DFT results

At the r²SCAN+rVV10 level, SrHg(111) (Pm-3m)/ScAl3N4(010) (Cm) [wurtzite (11-20)] shows a shortest film–substrate distance of 2.47 angstrom and an interface dipole (ID) of -0.0481 eV.
At the r²SCAN+rVV10 level, TiN(100) (Fm-3m)/NaI(100) (Fm-3m) shows a shortest film–substrate distance of 2.75 angstrom and an interface dipole (ID) of 0.0395 eV.
According to r²SCAN+rVV10, Im-3m Ta(110) on Fm-3m CdF2(110), fit 2 has a shortest film–substrate distance of 2.09 angstrom and an interface dipole (ID) of 1.21 eV.
According to r²SCAN+rVV10, Al2O3(01-12) (R-3c)/SiO2(01-11) (P3221) has a shortest film–substrate distance of 1.65 angstrom.